Q: What does TASK give for a near-interface Si vacancy in Al2O3/Si(001) (1.8 Å into the Si from interface 2, the lower (001) face of Si against Al2O3, at a site bonded to 4 Si) (remark: one site in one model; a nearby site is lower; a lower state of another sort isn't counted; the defect moves or rebonds away from this site; includes a wider rearrangement of the stack; the carrier is trapped on other atoms nearby; the same calculation in HSE06 missed its lab check)?
A: The effective U for charge state 0 is 2.45 eV and the effective U for charge state -1 is 0.02 eV.

Task: estimate the HSE06 hybrid DFT result for H interstitial near the o-Hf0.5Zr0.5O2(100)/a-SiO2 interface (2.3 Å into the orthorhombic Hf0.5Zr0.5O2 from interface 1, bonded to 1 O at charge +1, bonded to 1 Si at charge -1) (remark: one site in one model; the H stays a proton, with its electrons on the stack's own atoms; its depth differs with its charge; this method missed its lab check).
Answer: effective U for charge state 0 -3.48 eV

Q: What does HSE06 hybrid DFT give for a near-interface V_Si at Al2O3/4H-SiC(0001) (4.0 Å into the 4H-SiC from interface 2, the C face, (000-1), of 4H-SiC against Al2O3, at a site bonded to 4 C) (remark: one site in one model; the defect moves or rebonds away from this site; includes a wider rearrangement of the stack; involves a charge that breaks a bond of the interface's own; not converged with the cell's size; a broken-symmetry spin state; this method missed its lab check)?
A: The effective U for charge state -1 is -2.31 eV and the effective U for charge state -2 is 2.65 eV.

Task: estimate the TASK result for a vacant N site near the interface of Si3N4 on both polar faces of Al0.25Ga0.75N (1.5 Å into the amorphous Si3N4 from interface 1, the metal face, (0001), of Al0.25Ga0.75N against Si3N4, at a site bonded to 1 Ga + 2 Si) (remark: one site in one model; the defect moves or rebonds away from this site; not converged with the cell's size; the same calculation in HSE06 missed its lab check).
Answer: effective U for charge state 0 -0.50 eV

Q: What does r2SCAN+rVV10 give for interstitial H near the interface of amorphous Al2O3 on SnO(001) (0.0 Å into the SnO from interface 1, bonded to 1 O at charge +1, bonded to 1 Sn at charge -1) (remark: one site in one model; includes a wider rearrangement of the stack; the H stays a proton, with its electrons on the stack's own atoms; the same calculation in HSE06 missed its lab check)?
A: The effective U for charge state 0 is -0.50 eV.

Task: estimate the TASK result for an O vacancy near the interface of amorphous La2O3 on amorphous SiO2 (5.8 Å into the amorphous La2O3 from interface 2, at a site bonded to 3 La) (remark: one site in one model; a lower structure may be missing; the same calculation in HSE06 missed its lab check).
Answer: effective U for charge state +1 0.49 eV

Q: What does HSE06 hybrid DFT give for a vacancy on the Ga site near the interface of SiO2 on both polar surfaces of Al0.25Ga0.75N (5.8 Å into the Al0.25Ga0.75N from interface 1, the metal face, (0001), of Al0.25Ga0.75N against SiO2, at a site bonded to 4 N) (remark: one site in one model; the defect moves or rebonds away from this site; includes a wider rearrangement of the stack; not converged with the cell's size; an unsure charge correction; a broken-symmetry spin state; this method missed its lab check)?
A: The effective U for charge state +2 is -0.41 eV.

Task: estimate the r2SCAN meta-GGA result for a near-interfacial O_i defect in the SiO2-on-4H-SiC(11-20) structure (0.6 Å into the amorphous SiO2 from interface 1, bonded to 2 Si at charge +2, bonded to 2 Si at charge -2) (remark: one site in one model; the defect moves or rebonds away from this site; the same calculation in HSE06 missed its lab check).
Answer: effective U for charge state +1 -0.33 eV

Task: estimate the HSE06 hybrid DFT result for a near-interface Si vacancy, HfO2/SiO2 on (001) Si0.75Ge0.25 strained to the Si lattice (7.3 Å into the Si0.75Ge0.25 from interface 4, the lower (001) face of Si0.75Ge0.25 against SiO2, at a site bonded to 1 Ge + 3 Si) (remark: one site in one model; a nearby site is lower; a lower state of another sort isn't counted; includes a wider rearrangement of the stack; not converged with the cell's size; this method missed its lab check).
Answer: effective U for charge state -1 0.25 eV

Task: estimate the HISS result for H interstitial close to the Si(001)/SiO2 interface (1.2 Å into the Si from interface 1, bonded to 2 Si at charge +1, bonded to 1 Si at charge -1) (remark: one site in one model; the same calculation in HSE06 missed its lab check).
Answer: effective U for charge state 0 0.04 eV

Q: What does TASK give for a Si vacancy near the interface of HfO2/SiO2 on (110)-oriented Si (0.8 Å into the Si from interface 1, the upper (110) face of Si against SiO2, at a site bonded to 1 O + 3 Si) (remark: one site in one model; includes a wider rearrangement of the stack; the same calculation in HSE06 missed its lab check)?
A: The effective U for charge state +1 is -0.73 eV.

Q: What does HISS give for an Al vacancy near the pseudomorphic Al0.5Ga0.5N/GaN(0001) interface (6.0 Å into the Al0.5Ga0.5N from interface 2, the N face, (000-1), of GaN against Al0.5Ga0.5N, at a site bonded to 4 N) (remark: one site in one model; a broken-symmetry spin state; the same calculation in HSE06 missed its lab check)?
A: The effective U for charge state 0 is 0.25 eV.

Q: What does HISS give for a-La2O3/a-HfO2 interface with a nearby oxygen vacancy (3.2 Å into the amorphous HfO2 from interface 2, at a site bonded to 3 Hf) (remark: one site in one model; the same calculation in HSE06 missed its lab check)?
A: The effective U for charge state 0 is 0.62 eV and the effective U for charge state -1 is 0.33 eV.

Task: estimate the TASK result for nitrogen substituting for oxygen near the interface of amorphous HfO2 on amorphous SiO2 (1.3 Å into the amorphous HfO2 from interface 1, at a site bonded to 3 Hf) (remark: one site in one model; a nearby site is lower; a lower state of another sort isn't counted; includes a wider rearrangement of the stack; not converged with the cell's size; an unsure charge correction; the same calculation in HSE06 missed its lab check).
Answer: effective U for charge state +4 -0.91 eV and effective U for charge state +3 0.29 eV

Q: What does HISS give for O_i near the a-Al2O3/1L-MoS2 interface (5.5 Å into the amorphous Al2O3 from interface 1, bonded to 2 Al + 1 O at charge +1, bonded to 3 Al at charge -2) (remark: one site in one model; its depth differs with its charge; the same calculation in HSE06 missed its lab check)?
A: The effective U for charge state 0 is 1.11 eV.

Q: What does TASK give for interstitial H near the interface of ZrO2/SiO2 on Si(001) (0.7 Å into the amorphous SiO2 from interface 2, the first interface of SiO2 with ZrO2, bonded to 1 O at charge +1, bonded to 1 Zr at charge -1) (remark: one site in one model; the H stays a proton, with its electrons on the stack's own atoms; its depth differs with its charge; the same calculation in HSE06 missed its lab check)?
A: The effective U for charge state 0 is -4.71 eV.

Q: What does HISS give for N on O's site near the interface of amorphous HfO2 on amorphous InGaZn4O7 (0.8 Å into the amorphous InGaZn4O7 from interface 2, at a site bonded to 1 Hf + 1 In + 2 Zn) (remark: one site in one model; includes a wider rearrangement of the stack; not converged with the cell's size; the same calculation in HSE06 missed its lab check)?
A: The effective U for charge state +4 is 1.60 eV, the effective U for charge state +3 is -0.78 eV, the effective U for charge state +2 is 0.59 eV and the effective U for charge state +1 is -0.14 eV.

Task: estimate the r2SCAN meta-GGA result for interstitial-type O defect near the boundary of non-crystalline Al2O3 on non-crystalline SiO2 (3.4 Å into the amorphous Al2O3 from interface 1, bonded to 1 O + 1 Si at charge +1, bonded to 2 Si at charge -2) (remark: one site in one model; includes a wider rearrangement of the stack; the defect moves or rebonds away from this site; not converged with the cell's size; an unsure charge correction; its depth differs with its charge; the same calculation in HSE06 missed its lab check).
Answer: effective U for charge state -1 -2.41 eV

Task: estimate the r2SCAN meta-GGA result for interstitial In near the a-SiO2/a-InGaZnO4 interface in structure model 2 (0.6 Å into the amorphous SiO2 from interface 1, bonded to 6 O at charge +3, bonded to 6 O at charge +1) (remark: one site in one model; includes a wider rearrangement of the stack; not converged with the cell's size; the same calculation in HSE06 missed its lab check).
Answer: effective U for charge state +2 -1.26 eV

Q: What does HISS give for a regular Si atom (as a self-trapping site) near the interface of SiO2 on Si3N4 (2.4 Å into the amorphous Si3N4 from interface 1, at a site bonded to 4 N) (remark: one site in one model; the same calculation in HSE06 missed its lab check)?
A: The effective U for charge state -1 is 0.96 eV.

Q: What does TASK give for N on O's site near the interface of amorphous HfO2 on amorphous In3GaZn2O8 (0.5 Å into the amorphous In3GaZn2O8 from interface 1, at a site bonded to 1 Ga + 1 Hf + 1 Zn) (remark: one site in one model; includes a wider rearrangement of the stack; the same calculation in HSE06 missed its lab check)?
A: The effective U for charge state 0 is 0.92 eV.

Task: estimate the HISS result for Zn on Al's site near the interface of amorphous Al2O3 on amorphous InGaZnO4 (0.0 Å into the amorphous InGaZnO4 from interface 1, at a site bonded to 5 O) (remark: one site in one model; involves a charge at which the stack's own anions bond to each other; the same calculation in HSE06 missed its lab check).
Answer: effective U for charge state 0 -0.77 eV

Q: What does HISS give for V_O near the a-SiO2/β-Ga2O3(-201) interface (6.1 Å into the β-Ga2O3 from interface 1, at a site bonded to 4 Ga) (remark: one site in one model; not converged with the cell's size; the same calculation in HSE06 missed its lab check)?
A: The effective U for charge state +1 is -1.21 eV.

Task: estimate the HISS result for nitrogen vacancy near the Si3N4/GaN(1-100) interface (0.5 Å into the GaN from interface 2, at a site bonded to 3 Ga + 1 Si) (remark: one site in one model; includes a wider rearrangement of the stack; not converged with the cell's size; the same calculation in HSE06 missed its lab check).
Answer: effective U for charge state +1 1.81 eV